First-principles data

| compound | symmetry | theory | remark | direct absorption onset at α = 1 μm⁻¹ [eV] | computed excess of the optical onset over the energy gap [eV] | direct absorption onset at α = 10 μm⁻¹ [eV] | direct absorption coefficient at 589 nm [per μm] | photovoltaic efficiency limit of a 0.5 μm film from direct optical transitions [%] |
|---|---|---|---|---|---|---|---|---|
| PbF4 | I4/mmm | r2SCAN+rVV10 shifted to the HSE06 gap | - | 4.29 | 0.45 | 4.93 | 0.00 | 0.0 |
| RaTcH9 | P6_3/mmc | r2SCAN shifted to the HSE06 gap | - | 5.15 | 0.35 | 5.61 | 0.00 | 0.0 |
| Ac(NO3)(OH)2 | P2_1 | r2SCAN+rVV10 shifted to the HSE06 gap | - | 5.29 | 0.14 | 5.94 | 0.00 | 0.0 |
| SrMg3(P2O7)2 | P2_1/c | r2SCAN shifted to the HSE06 gap | - | 8.18 | 0.88 | 9.16 | 0.00 | 0.0 |
| YAcGeO5 | C2/c | r2SCAN shifted to the HSE06 gap | - | 5.30 | 0.33 | 6.68 | 0.00 | 0.0 |
| C2H6N4NaO4P | C2/c | r2SCAN+rVV10 shifted to the HSE06 gap | - | 6.72 | 0.25 | 6.86 | 0.00 | 0.0 |
| Cs3Sm2TbS6 | C2/m | r2SCAN+rVV10 shifted to the HSE06 gap | 4f levels left out | 3.48 | 0.49 | 3.64 | 0.00 | 1.2 |
| Sr2YbSbO6 | P21/c | r2SCAN shifted to the HSE06 gap | - | 5.05 | 0.04 | 8.92 | 0.00 | 0.0 |
| C12H10Br2 | C2/c | r2SCAN+rVV10 shifted to the HSE06 gap | - | 3.74 | 0.05 | 3.78 | 0.00 | 0.4 |
| NaPb2MoF8 | P2/m | r2SCAN+U shifted to the HSE06 gap | - | 4.00 | 0.51 | 5.32 | 0.00 | 0.1 |
| CaMg30NiO32 | P4/mmm | r2SCAN+U shifted to the HSE06 gap | - | 6.12 | 0.48 | 7.01 | 0.00 | 0.0 |
| SrEuH2Br2 | P4mm | r2SCAN shifted to the HSE06 gap | - | 3.01 | 0.22 | 3.47 | 0.00 | 4.4 |
| BaScF5 | C2/c | r2SCAN shifted to the HSE06 gap | - | 8.45 | 0.06 | 8.93 | 0.00 | 0.0 |
| RbPaO2S | P4mm | r2SCAN shifted to the HSE06 gap | - | 3.46 | 0.03 | 3.66 | 0.00 | 1.4 |
| LiSmW2O8 | P-1 | r2SCAN shifted to the HSE06 gap | 4f levels left out | 5.11 | 0.14 | 5.47 | 0.00 | 0.0 |
| BaCu2CdF8 | I422 | r2SCAN shifted to the HSE06 gap | - | 5.47 | 0.05 | 5.54 | 0.00 | 0.0 |
| Li3YI6 | C2 | r2SCAN shifted to the HSE06 gap with spin–orbit coupling | - | 4.00 | 0.28 | 4.22 | 0.00 | 0.0 |
| C10H10N2NaO4ReS2 | P-1 | r2SCAN+rVV10 shifted to the HSE06 gap | - | 3.72 | 0.06 | 4.36 | 0.00 | 0.5 |
| NaReF8 | P4/nmm | r2SCAN shifted to the HSE06 gap | - | 3.95 | 0.39 | 4.44 | 0.00 | 0.2 |
| C12H12CoN2O6V2 | P-1 | r2SCAN+rVV10 shifted to the HSE06 gap | - | 3.16 | 0.00 | 3.36 | 0.00 | 3.0 |
| C9H6F3NOS | P21 | r2SCAN+rVV10 shifted to the HSE06 gap | - | 4.34 | 0.01 | 4.35 | 0.00 | 0.0 |
| MnCr2SnO6 | R3 | r2SCAN+U shifted to the HSE06 gap | - | 3.80 | 0.46 | 4.05 | 0.00 | 0.4 |
| BiPO4 | I41/amd | r2SCAN shifted to the HSE06 gap with spin–orbit coupling | - | 4.91 | 0.01 | 5.01 | 0.00 | 0.0 |
| ZnPuF5 | C2/c | r2SCAN shifted to the HSE06 gap | - | 5.27 | 1.39 | 7.30 | 0.00 | 0.0 |
| C2H9CoNO7P2 | P-1 | r2SCAN+U+rVV10 shifted to the HSE06 gap | - | 5.00 | 0.02 | 7.57 | 0.00 | 0.0 |
| KHgCrCl6 | P-31c | r2SCAN+U+rVV10 shifted to the HSE06 gap | - | 3.98 | 0.05 | 4.60 | 0.00 | 0.0 |
| RbCaNbS4 | P2_1/m | r2SCAN+rVV10 shifted to the HSE06 gap | - | 3.30 | 0.34 | 3.43 | 0.00 | 2.3 |
| NaCdAlF6 | Pnma | r2SCAN shifted to the HSE06 gap | - | 7.40 | 0.28 | 7.94 | 0.00 | 0.0 |
| CaSbO2At | Cmcm | r2SCAN shifted to the HSE06 gap | - | 3.60 | 0.55 | 3.75 | 0.00 | 0.7 |
| Li3CoO3 | P-1 | r2SCAN+U shifted to the HSE06 gap | - | 3.47 | 0.13 | 3.98 | 0.00 | 1.3 |
| CaYO(BO3) | Pnma | r2SCAN shifted to the HSE06 gap | - | 6.37 | 0.31 | 7.63 | 0.00 | 0.0 |
| C12H24CdCl6N4O2 | P-1 | r2SCAN+rVV10 shifted to the HSE06 gap | - | 3.89 | 0.03 | 5.04 | 0.00 | 0.1 |